Simulation summary

## Fe25Ir2 in Immm, dopants close together
DFT-HSE06 results
remark: doubtful
total spin magnetic moment of the cell: 74.03 Bohr magnetons